formula & symmetry & system & functional & result \\
\hline
Ga2N5Sc3 & C2/m & -1.5% biaxial strain in the (001) plane & MACE-MPA-0+D3(BJ) (machine-learned potential) & elastic strain energy 6.556 meV atom⁻¹; mean biaxial stress (tension positive) -6.843 GPa \\
fluorite MgF2 & Fm-3m & -1% uniaxial strain along [110] & vdW-DF-cx & elastic strain energy 0.161 meV atom⁻¹; uniaxial stress (tension positive) -0.572 GPa \\